DFT results

Calculations on monoclinic Rb₂OsO₂F₄ [C2/m, #12] with DFT (PBEsol) (remark: doubtful) yield an ε_s of 9.

Calculations on stannite Cu2CdSiTe4 [I-42m] (+1.5% biaxial strain in the (001) plane, other dimensions held) with hybrid DFT (HSE06) yield a ⟨d_NN⟩ of 2.613 Å, a minimum first-shell distance around Si of 2.555 Å and a maximum distance from Si to its first-shell neighbors of 2.555 Å.

With DFT (PBEsol), we obtain for trigonal Cd₃Zn₃S₄Se₂ [P3m1, #156] a CBM effective mass of 0.12 m_e.

With DFT (LDA), we obtain for tetragonal MoW₇ [P4/mmm, #123] (remark: doubtful) an average DOS within approximately ±0.2 eV of the Fermi level of 0.532 states/eV per atom.

With PET-OMAD-S (machine-learned potential), we obtain for WV2Ru5 [Fmm2] (remark: without LO-TO splitting) a top zone-centre optical mode of 288 cm^-1.

Calculations on In2NAs [R3m] with hybrid DFT (HSE06) yield a calculated energy band gap of 0.0 eV.

Calculations on tetragonal Hg₂SnSiAs₄ [I-4, #82] (biaxial ε_∥ = -1%, (001) plane) with DFT (PBEsol) yield a strain energy per atom of 1.202 meV per atom and a mean in-plane normal stress in the tension-positive convention of -0.730 GPa.

With DFT (PBEsol), we obtain for rhombohedral MgCd₄S₅ [R3m, #160] a bulk elastic modulus of 60 GPa.

Calculations on Ag3H2F [I4/mmm] with hybrid DFT (HSE06) yield a calculated energy band gap of 1.6 eV.

Calculations on monoclinic Ca₂VO₃ [C2/m, #12] with DFT (r2SCAN) yield a Debye temperature from elastic constants of 687.0 K.

Calculations on RuCoPbO6 [P312] (at 4 GPa) with hybrid DFT (HSE06) (remark: doubtful) yield a calculated energy band gap of 1.1 eV.

With PET-MAD-S 1.6 (machine-learned potential), we obtain for Ti3Cu [I4/mmm] a formation enthalpy of 0.0 eV per atom.

With B1WC, we obtain for triclinic Bi₃SbS₄Br₄ [P1, #1] (biaxial ε_∥ = +2.4%, (100) plane) a calculated energy band gap of 2.1 eV.

With hybrid DFT (HSE06), we obtain for tetragonal BeZnSn₂As₄ [I-4, #82] a calculated energy band gap of 1.2 eV.

Calculations on rhombohedral Ge₄SnTe₅ [R-3m, #166] with DFT (PBEsol) yield a mean atomic volume of 27 Å^3/atom.

Calculations on Sn3Pb3Si2 [P3m1] with DFT (r2SCAN) yield a lowest zone-center optical phonon frequency (negative if imaginary) of 19.87 cm^-1.